Calculated properties

crystal & symmetry & case & method & remark & result \\
\hline
ferroelectric orthorhombic hafnium oxide & - & defect pair of a substitutional La impurity at the Hf site and a vacant O site, charge 0, spin 1/2, on the O site with 3 Hf at a mean 2.10 Å, about C1 symmetry, nucleus: O with 4 Hf at 2.09 to 2.32 Å, 2.2 Å from the atom with the most spin & HSE06 & the electron may be partly the host's own & isotropic part of the ¹⁷O hyperfine tensor -18.6 MHz; anisotropic part b of the ¹⁷O hyperfine interaction (A∥ = a$_{iso}$ + 2b) -5.47 MHz; nuclear quadrupole coupling constant of ¹⁷O -0.89 MHz; EFG asymmetry parameter η 0.89; ∫(ρ↑ − ρ↓) dV over the atom's Voronoi cell 0.086 electrons; l = 0 projected spin population in the atom's PAW sphere 0.002 electrons \\
rutile germanium dioxide & P4$_{2}$/mnm & substitutional Ni impurity at the Ge site, charge -2, spin 1, about D2h symmetry, nucleus: O with 2 Ge at 1.80 Å and 1 Ni at 2.00 Å, 2.0 Å from the atom with the most spin, mean of 2 alike & PBEsol on HSE06 geometries & - & isotropic part of the ¹⁷O hyperfine tensor -45.9 MHz; anisotropic part b of the ¹⁷O hyperfine interaction (A∥ = a$_{iso}$ + 2b) -3.77 MHz; nuclear quadrupole coupling constant of ¹⁷O 7.48 MHz; ∫(ρ↑ − ρ↓) dV over the atom's Voronoi cell 0.043 electrons \\